SrPbP (P-6m2) (at 2 GPa) was studied in PET-OMat-S (machine-learned potential), where its mean atomic volume equals 28.4 Å3/atom.